Calculated properties

At the r²SCAN+SOC level, the indium cadmium bismuth chloride InCdBiCl6 (P312) shows a V/N of 32 Å^3/atom.
According to PET-OMat-S (machine-learned potential), NbIrCo (P63/mmc) (+1.2% uniaxial strain along [11-20]) has a V/N of 14 Å^3/atom.
At the rVV10 level, ordered In0.6Al0.4P (I-4m2) shows a V/N of 24 Å^3/atom.
At the LDA level, AgBSe2 (I-42d) shows a V/N of 19 Å^3/atom.
According to EAM (force field), Pd2Ni (I4/mmm) (+3% uniaxial strain along [001]) has a V/N of 14 Å^3/atom.
At the GGA-PBEsol level, YFe2Si2 (I4/mmm) shows a V/N of 14 Å^3/atom.
According to r²SCAN+rVV10, TiCr3 (Immm) has a V/N of 12 Å^3/atom.
According to vdW-DF3-opt1, MoSeTe (Pm) has a V/N of 23 Å^3/atom.